GaAlSb2 (R3m) / AMSET without the carriers' screening of phonons (r2SCAN's bands fitted to HSE06's, with spin-orbit coupling) / mobility of holes at 600 K by AMSET: 274 cm²/(V s) / peak power factor with holes at 600 K by AMSET: 42.2 μW/(cm K²) / Seebeck coefficient with 10¹⁹ holes per cm³ at 600 K by AMSET: 326 μV/K / peak figure of merit with holes at 600 K for an assumed lattice: 1.33 / mobility of holes at 600 K by AMSET along the second-best axis: 282 cm²/(V s) / rate at which polar phonons scatter holes in the pure crystal at 600 K: 14.2 per ps